formula	space group	system	method	remark	result
amorphous oxide of In and Zn in the atomic ratio 1:3	-	In atom (bonded to 6 O; 3.59 Å from the defect) at interstitial H (charge -1; as H on metal; nearest metals Zn at 1.6 Å, In at 1.9 Å, Zn at 2.4 Å, Zn at 3.1 Å and Zn at 3.4 Å)	LAK on r2SCAN geometries	such values missed their lab check, which had only other elements; a learned potential made the glass; usually not the lowest form at this charge	quadrupole coupling C_Q of ¹¹⁵In 77 MHz
amorphous oxide of In and Ga in the atomic ratio 1:5	-	Ga atom (with a share of the trapped electrons; neighbours O at 1.88, 1.96, 2.02 and 2.06 Å; nearest metal Ga at 2.63 Å; 1.71 Å from the defect) at an O vacancy (charge 0; the missing O was bonded to 3 Ga; nearest metals Ga at 1.5 Å, Ga at 1.7 Å, Ga at 1.9 Å, Ga at 3.6 Å and Ga at 3.6 Å)	r2SCAN ΔSCF	not checked against measurements; a learned potential made the glass	core-level Ga 2p binding-energy shift (relative to its element's mean in the defect-free film) -0.43 eV
ZrO₂(1̄11) (monoclinic, hydroxylated, bridging OH at 4.5 nm⁻²)	-	surface Zr atom (bonded to 6 O, and to N of the adsorbate; 1.5 Å below the adsorbate-free surface's top heavy atom) beside the adsorbed product of the step O-Hf(NEtMe)3* + H2O → O-Hf(NEtMe)2(OH)* + HNEtMe (earlier: Hf(NEtMe)4 binds at O-H and loses NEtMe as HNEtMe), coverage 0.75 per nm²	HSE06 ΔSCF on r2SCAN+rVV10 geometries	its lab check passed, but had no case like this; its calibration, in a metal, may not carry over; the product may have lower forms; less sure for a transition metal in a compound	core-level Zr 3d5/2 binding energy (from the vacuum level of the adsorbate-free surface, calibrated to one measured line) 186.09 eV
amorphous phase of In-Ga-Zn-O with 2:1:1 cation stoichiometry	-	O atom (of those within 4 Å) whose 1s level changes most at an O vacancy holding one H (charge -1; with two electrons trapped on metals)	LAK ΔSCF on r2SCAN geometries	not checked against measurements; a learned potential made the glass; without the cell's charged background, about 0.2 eV higher per unit of positive charge; most sites may ionize in a larger cell; some sites aren't minima in HSE06; some sites include a lasting rearrangement of the glass; most sites are probably less stable than at charge +1	core-level O 1s binding-energy shift (relative to its element's mean in the defect-free film, mean over 34 sites) -0.27 eV; core-level O 1s binding-energy shift (relative to its element's mean in the defect-free film, lowest of 34 sites) -1.02 eV; core-level O 1s binding-energy shift (relative to its element's mean in the defect-free film, highest of 34 sites) 0.58 eV; core-level O 1s binding-energy shift (relative to its element's mean in the defect-free film, mean over the 6 sites where it's bonded to 2 In and 1 Ga) -0.05 eV; core-level O 1s binding-energy shift (relative to its element's mean in the defect-free film, mean over the 3 sites where it's bonded to 2 In and 1 Zn) -0.83 eV; core-level O 1s binding-energy shift (relative to its element's mean in the defect-free film, mean over the 5 sites where it's bonded to 3 In) -0.75 eV
boron phosphide (BP)	F4̄3m, no. 216	gallium on the phosphorus sublattice at the P-core 30° Shockley partial dislocation, Burgers vector 1/6⟨112⟩, line along ⟨110⟩, glide plane (111), core structure: glide set, with its core atoms paired along the line, one defect per 12.8 Å of line	dielectric-dependent r2SCAN hybrid on r2SCAN geometries	the same calculation in r2SCAN missed its lab check in Si; includes the potential of a charged line, which depends on the cell	binding energy to the dislocation (positive if they attract, Fermi level at mid-gap, charge -2 at the core and -1 in the bulk) 1.64 eV
barium-doped tetragonal Hf₀.₅Zr₀.₅O₂ (space group P42/nmc) with Ba on 6.25% of its cation sites and compensating vacancies on 3.12% of its O sites	-	clamped to the polar phase's (111) plane at +2% biaxial strain, in its own lowest orientation, one quasi-random Hf15Zr15Ba2O62 cell	r2SCAN+rVV10	the tetragonal cell is distorted, and is tetragonal only on average	mean bond length of O 2.148 Å
gas-phase protonolysis TS for Ti(NH₂)I₃ + NH₃ → Ti(NH₂)₂I₂ + HI	-	singlet path	ωB97X-D3(BJ)	-	Ti-I distance (breaking bond) 4.13 Å; Ti-I Mayer bond order (breaking bond) 0.07; H-N distance (breaking bond) 1.49 Å; H-N Mayer bond order (breaking bond) 0.23; Ti-N distance (forming bond) 1.93 Å; Ti-N Mayer bond order (forming bond) 0.97
transition state for diffusion of P into the Si/Ti-terminated C54-TiSi2(131) surface	-	axes a < b < c, 1.4 P atoms/nm², between its most stable site on the surface and that up to 2.15 Å deep	rev-vdW-DF2	the saddle leads to a state with a displaced host atom	vibrational frequency of P in the fixed host (lower of two modes across the path) 224 cm⁻¹; vibrational frequency of P in the fixed host (higher of two modes across the path) 410 cm⁻¹
gaseous Ir(N2)	-	name: (dinitrogen)iridium	G0W0@ωB97X-D3(BJ)//ωB97X-D3(BJ)	not checked against measurements	binding energy of occupied level 7 (counted from the highest, with levels of like energy grouped) 16.4 eV; binding energy of occupied level 8 (counted from the highest, with levels of like energy grouped) 20.7 eV; binding energy of occupied level 9 (counted from the highest, with levels of like energy grouped) 34.3 eV
hydrogen-passivated (2×1) reconstruction of the germanium (001) surface, outside the reaction site	-	reaction F* + H* → HF(g) (recombinative desorption) at neighbouring atoms of two dimers in one row (Ge-F and Sn-H), 2.56 nm² cell	r2SCAN+rVV10	-	F-H distance at the transition state (a bond that the reaction forms) 1.25 Å; Sn-H distance at the transition state (a bond that the reaction breaks) 2.00 Å; Ge-F distance at the transition state (a bond that the reaction breaks) 1.99 Å; lower bound on the transition state's imaginary frequency 1057 cm-1
gaseous BH2(SiMe3)	-	name: (trimethylsilyl)borane	binary-encounter-Bethe (BEB) theory on G0W0 levels//ωB97X-D3(BJ)	this method missed its lab check	peak total electron-impact ionization cross section 16.3 Å²
hydrolytic Si–O bond scission of Si(OH)₂–O in cyclic Si(OH)₂O(SiH₂O)₃ (cluster model for SiO₂), aided by NH₃, in water	-	3 further explicit waters, etchant at 1 mol/L, associative path	PBE0-D3(BJ)/SMD//B3LYP-D4	this method missed its lab check	Gibbs energy barrier at 25 °C (largest rise from the reactants or any minimum reached first) 63.4 kJ/mol; log10 of the Eyring rate per bond in s⁻¹ (25 °C, 1 mol/L of etchant) 1.7